Computed values

- tantalum nickel silicide (TaNi$_{2}$Si$_{2}$) (I4/mmm, tetragonal), cell parameters taken from HfNi$_{2}$Si$_{2}$: PBEsol electronic density of states near the Fermi level (within about 0.2 eV) 0.463 states/eV per atom, Drude plasma energy ħω_p averaged over directions 3.782 eV, ω$_{p}$ (basal plane) 3.633 eV, ħω_p,c 4.065 eV, bulk resistivity × MFP, directional mean 15.40 10⁻¹⁶ Ω m², resistivity–mean free path product in the basal plane 15.81 10⁻¹⁶ Ω m²